{"compound": "(001)-oriented SrGeN₂ surface", "space_group": "P2₁/c", "system": "10.5 Å slab", "method": "optB88-vdW", "EA [eV]": 2.01}
{"compound": "lanthanum titanium trioxide (LaTiO₃)", "space_group": "C2/m", "system": "(001) face, 17.5 Å slab", "method": "HSE", "EA [eV]": 2.58}
{"compound": "corundum-type In2O3", "space_group": "R-3c", "system": "(0001) surface, 4.9 Å film", "measured": "In2O3 (Ia-3): electron affinity = 4.5 eV", "method": "HSE", "EA [eV]": 3.68}
{"compound": "BaZrN₂", "system": "(100)-oriented slab, approximately 10 Å thick, with Sr on the outermost Ba sites", "method": "vdW-DF3-opt1", "EA [eV]": 2.00}
{"compound": "(112̄0)-oriented Sc₂In₃N₅ surface", "space_group": "R3m", "system": "5.2 Å slab", "method": "r²SCAN", "EA [eV]": 3.61}
{"compound": "AgP₂VS₆", "system": "two-dimensional structure", "method": "r²SCAN+D3(BJ)-ATM", "remark": "not the ground state", "EA [eV]": 5.54}
{"compound": "(010)-oriented MgCd₂ZnO₄ surface", "space_group": "C2/m", "system": "6.3 Å slab", "method": "r²SCAN+rVV10", "EA [eV]": 4.55}
{"compound": "(010)-oriented In₄AlP₂As₃ surface", "space_group": "Cm", "system": "4.2 Å slab", "method": "GGA-PBEsol", "EA [eV]": 3.68}